Calculated properties

PET-OMat-S (machine-learned potential) run on MnFe2Si (space group Fm-3m), (110) surface, 5.8 Å film finished: surface energy = 2.2 J/m2
PET-OMAD-S (machine-learned potential) run on BiCu(11-20) surface (space group P6_3/mmc), slab thickness = 6.5 Å finished: surface energy = 0.7 J/m2
PET-OMat-S (machine-learned potential) run on beta-AlLi(110) surface (space group Fd-3m), slab thickness = 11.2 Å finished: surface energy = 0.7 J/m2
r2SCAN run on Al6Co(110) surface (space group Immm), slab thickness = 11.3 Å (remark: doubtful: it includes the strain energy of another functional's geometry) finished: surface energy = 1.1 J/m2
SevenNet-l3i5 (machine-learned potential) run on TiHfGeSi3(100) surface (space group C2), slab thickness = 6.4 Å finished: surface energy = 1.5 J/m2
PBE+D3(BJ) run on alpha-Ga2O3(0001) surface, slab thickness = 4.5 Å (remark: doubtful: it includes the strain energy of another functional's geometry) finished: surface energy = 1.6 J/m2
r2SCAN run on rutile-type SiO2(110) surface, slab thickness = 8.9 Å finished: surface energy = 1.5 J/m2 [lab value: SiO2 (phase not stated): mean surface energy = 0.287 J/m²]
PBEsol run on cubic Ag2O(111) surface, slab thickness = 8.1 Å finished: surface energy = 0.6 J/m2